crystal  case  theory  remark  result
O-vacancy defect near the interface between SiO2 and GaN(1-100)  1.5 Å into the amorphous SiO2 from interface 1, at a site bonded to 2 Si  HSE  one site in one model; the defect moves or rebonds away from this site  net spin moment of the cell at charge +2 0.00 μ_B; d_min(Si–Si) across the vacancy, q = +2 2.97 angstrom
(V_O + 2H) defect near the interface of Al2SiO5 with the GaN(0001) substrate  0.8 Å into the amorphous Al2SiO5 from interface 1, the Ga face, (0001), of GaN against Al2SiO5  HSE  one site in one model; the passivant doesn't stay bonded at the defect; its depth differs with its charge  net spin moment of the cell at charge +4 0.00 μ_B
oxygen vacancy with added NH near the interface of orthorhombic HfO2(100) on amorphous SiO2  0.7 Å into the orthorhombic HfO2 from interface 1  HSE  one site in one model; the passivant doesn't stay bonded at the defect; its depth differs with its charge  net spin moment of the cell at charge +4 0.00 μ_B
O interstitial near the amorphous HfO2/amorphous InGaZnO4 interface  1.1 Å into the amorphous InGaZnO4 from interface 1, bonded to 1 Hf + 1 O + 1 Zn at charge +2, bonded to 2 In + 1 Zn at charge -2  HSE  one site in one model; the defect moves or rebonds away from this site  net spin moment of the cell at charge +2 0.00 μ_B; d_min of the O atom (bond to O, q = +2) 1.406 angstrom; intrinsic atomic orbital charge, O atom, q = +2 -0.55 e
oxygen vacancy after N addition in the near-interface region of Al2O3 (amorphous) on In2O3(001) (bixbyite)  4.7 Å into the bixbyite In2O3 from interface 1  HSE  one site in one model; the defect moves or rebonds away from this site  net spin moment of the cell at charge +4 1 μ_B; nearest-neighbour distance of the N atom (N–O), q = +4 1.322 angstrom; intrinsic atomic orbital charge, N atom, q = +4 0.11 e; largest local magnetic moment by Hirshfeld analysis, on N, charge state +4 0.54 μ_B
Pt adatom on a freestanding GaS monolayer  -  HSE  such sites, shapes and spins missed their lab check  net spin magnetic moment (q = +1) 1 μ_B; nearest-neighbor distance of the Pt atom (to S) in the +1 charge state 2.15 angstrom; Δz of Pt above the outermost atomic plane (q = +1) 0.28 angstrom; net Bader charge of Pt in the +1 charge state -0.17 e; net spin magnetic moment (q = 0) 0.0 μ_B; nearest-neighbor distance of the Pt atom (to S) in the 0 charge state 2.27 angstrom
N on C's site with added H near the interface of nitrided SiO2 on the polar faces of 4H-SiC  1.4 Å into the 4H-SiC from interface 1, the Si face, (0001), of 4H-SiC against nitrided SiO2  HSE  one site in one model; its depth differs with its charge  net spin moment of the cell at charge +2 0.00 μ_B
C dangling bond (backed by three C) near the SiO2/diamond(111) interface  0.9 Å into the diamond from interface 1  HSE  one site in one model  net spin moment of the cell at charge +1 0.00 μ_B; d_min of the C atom (bond to C, q = +1) 1.461 angstrom; intrinsic atomic orbital charge, C atom, q = +1 0.28 e
an In dangling bond (backed by two P and one O) with Mg in place of the In near the interface of Al2O3 on In-terminated InP(001)  0.4 Å into the InP from interface 1, the upper cation-terminated (001) face of InP against Al2O3  HSE  one site in one model  net spin moment of the cell at charge 0 0.00 μ_B; nearest-neighbour distance of the Mg atom (Mg–O), q = 0 1.900 angstrom; intrinsic atomic orbital charge, Mg atom, q = 0 1.51 e
interstitial hydrogen near the interface of an Al2O3 layer on In-terminated InAs(001)  0.1 Å into the amorphous Al2O3 from interface 2, the lower cation-terminated (001) face of InAs against Al2O3, bonded to 1 O at charge +1, bonded to 1 O at charge -1  HSE  one site in one model; the H stays a proton, with its electrons on the stack's own atoms; a charge may be bound only by the small cell  net spin moment of the cell at charge 0 1 μ_B; nearest-neighbour distance of the H atom (H–O), q = 0 0.967 angstrom; intrinsic atomic orbital charge, H atom, q = 0 0.37 e; largest local magnetic moment by Hirshfeld analysis, on In, charge state 0 0.20 μ_B
N on O's site with added F near the interface of amorphous SiO2 on amorphous InGaZnO4  3.0 Å into the amorphous InGaZnO4 from interface 1  HSE  one site in one model; its depth differs with its charge  net spin moment of the cell at charge -1 1 μ_B; largest local magnetic moment by Hirshfeld analysis, on N, charge state -1 0.58 μ_B
single Si atom on free-standing nanoporous graphene (one hexagon of six C atoms removed, 6 pore-edge atoms substituted by O)  at its deepest site  r2SCAN+rVV10  bonds of the sheet break open  total magnetization 0.00 μ_B
O vacancy with 2 H atoms added near the interface between amorphous Al2O3 and β-Ga2O3(-201)  0.7 Å into the amorphous Al2O3 from interface 2  HSE  one site in one model; the passivant doesn't stay bonded at the defect; its depth differs with its charge  net spin moment of the cell at charge +3 1 μ_B; largest local magnetic moment by Hirshfeld analysis, on Ga, charge state +3 0.22 μ_B
an extra Sb atom in hydrogenated amorphous silicon carbide (SiC:H) with 42% H  charge 0, mean over cells  r²SCAN  the glass is a bond-switching model  total magnetization at the starting point of the migration path 1 μ_B; d_min(Sb–X), X = any atom, migration initial state 2.03 angstrom; E_strain(IS) of the amorphous host, migration 3.30 eV
N_O point defect close to the interface of amorphous Al2O3 on amorphous InGaZnO4  1.4 Å into the amorphous Al2O3 from interface 2, at a site bonded to 3 Al  HSE  one site in one model  net spin moment of the cell at charge +3 0.00 μ_B; nearest-neighbour distance of the N atom (N–O), q = +3 1.432 angstrom; intrinsic atomic orbital charge, N atom, q = +3 -0.20 e
an extra Ir atom in silicon-rich hydrogenated amorphous silicon nitride (SiN:H) with 13% H  charge +1, mean over cells' lowest sites  r²SCAN  the glass is a bond-switching model  total magnetisation 0.0 μ_B